formula	system	method	remark	net Bader charge of the tin atom under attack [e]	Bader charge on the leaving O atom [e]	Bader charge of the molecule-derived O [e]	Bader charge of the transferred hydrogen [e]
a-SnO2	reaction Sn-O + CH3OH → Sn-OCH3 + H-O of one molecule with one Sn-O bond, transition state for one 1.92 Å Sn–O bond chosen for a low TS energy, attacked Sn bonded to 6 O, leaving O bonded to 2 Sn with a bond angle of 140°	r²SCAN+rVV10	a learned potential made the glass; other bonds change too; the attacked bond doesn't fully break	2.55	-1.28	-1.20	0.65